Calculations on BaSrPt2As2 (P-3m1) with LDA (remark: doubtful) yield a density of states within about 0.4 eV of the Fermi energy of 0.511 states/eV per atom.
With r²SCAN, we obtain for a substitutional Ca impurity at the Sc site (next to 1 Cu, 3 Ir and 4 Zn) in rhombohedral Zn2CuIrSc4 (R-3m) (1 in 16) (remark: doubtful: the average over energy may be far from the value at the Fermi level itself, and can even change the other way) a density of states within about 0.4 eV of the Fermi energy of 0.578 states/eV per atom.
With LDA, we obtain for Y3Sc2InP6 (P3m1) a density of states within about 0.4 eV of the Fermi energy of 0.177 states/eV per atom.
Calculations on a neutral B vacancy in MgAlB4 (Immm) (24-atom cell) with PBEsol yield a density of states within about 0.4 eV of the Fermi energy of 0.158 states/eV per atom.
With optB88-vdW, we obtain for a substitutional Cd impurity at the In site in niobium indium carbide MAX phase (25% Cd) a density of states within about 0.4 eV of the Fermi energy of 0.429 states/eV per atom.
Calculations on a substitutional Cd impurity at the Ga site in cubic GaAuLi2 (F-43m) (1 in 8) with LAK yield a density of states within about 0.4 eV of the Fermi energy of 0.278 states/eV per atom.
Calculations on tetragonal Ti2LiO4 (I4_1/amd) with PBEsol yield a density of states within about 0.4 eV of the Fermi energy of 0.339 states/eV per atom.
Calculations on rhombohedral SnSb2S2Te2 (R-3m) with LDA (remark: doubtful: the average over energy may be far from the value at the Fermi level itself, and can even change the other way) yield a density of states within about 0.4 eV of the Fermi energy of 0.354 states/eV per atom.